DFT results

* trigonal tripotassium sodium diselenate: r²SCAN+SOC valence-band spin splitting 0.00 meV, linear-in-k valence-band spin-splitting parameter 0.00 eV Å, spin splitting of the conduction band 0.00 meV, conduction-band spin-splitting coefficient α 0.00 eV Å
* Sr6Bi2SbP (P21/c, monoclinic): r²SCAN+SOC valence-band spin splitting 0.00 meV, linear-in-k valence-band spin-splitting parameter 0.00 eV Å, spin splitting of the conduction band 0.00 meV, conduction-band spin-splitting coefficient α 0.00 eV Å
* SrI2·2H2O (C2/c, monoclinic): r²SCAN+SOC valence-band spin splitting 0.00 meV, linear-in-k valence-band spin-splitting parameter 0.00 eV Å, spin splitting of the conduction band 0.00 meV, conduction-band spin-splitting coefficient α 0.00 eV Å
* Bi2CuSbO6 (P21/c, monoclinic): r²SCAN+SOC valence-band spin splitting 0.00 meV, linear-in-k valence-band spin-splitting parameter 0.00 eV Å, spin splitting of the conduction band 0.00 meV, conduction-band spin-splitting coefficient α 0.00 eV Å